Calculated properties

Within DFT (PBEsol), AlGeTaO₆ (P4₂nm) is found to have an electron effective mass of 0.70 m_e. Within r2SCAN meta-GGA, Rb₂PbCl₄ (C2/m) (remark: doubtful) is found to have an electron effective mass of 0.81 m_e.